Formula	Space group	Case	experiment	Method	B0 [GPa]
TlF	Pbcm	-	bulk modulus 19.1 GPa	r2SCAN+rVV10	23
alpha-AgF2	Pbca	-	-	r²SCAN	57
ilmenite-type CoMnO3	-	-	-	r2SCAN+U	194
U2Mo	Fmmm	-	-	r²SCAN	177
L10 MgIn	-	-	-	PBE	39
HfRhGa5	P4/mmm	-	-	r²SCAN	121
B33 ZrNi	Cmcm	-	-	PBE	139
Ti4Be3Si3	P2_1/m	-	-	r²SCAN	140
NbBe3	R-3m	-	-	PBE	154
Hf2VN3	P-3m1	-	-	r²SCAN	246
PtF4	C2/c	no spin	-	r2SCAN+rVV10	31
NbOBr2	C2	-	-	r2SCAN+rVV10	33
EuTaW4B4	P4/m	-	-	r²SCAN	243
W2CoNiSi2	C2/m	-	-	r²SCAN	287
CoMnO3(OH)	Pc	-	-	r2SCAN+U	196
HfZr2W6	I4_1/amd	-	-	r²SCAN	226
LiMo2S4F	P-3m1	-	-	r2SCAN+rVV10	55
lepidocrocite (FeO2H)	Cmcm	-	FeO2H (goethite, Pnma): bulk modulus 140.3 GPa (298 K, fitted with K' = 4.6, diamond anvil cell XRD)	r²SCAN	167
Ni	Fm-3m	-	bulk modulus 186 GPa (isothermal)	PBE	199
ErCrO4	I41/amd	-	-	PBE	132
Hf4SnB2Te	P-6m2	-	-	r²SCAN	125
Heusler Ni2MnSb	-	-	-	r²SCAN	149
K2HgSe2	Ibam	-	-	r2SCAN+rVV10	23
Tl2CdBr4	P2_1	-	-	r2SCAN+rVV10	15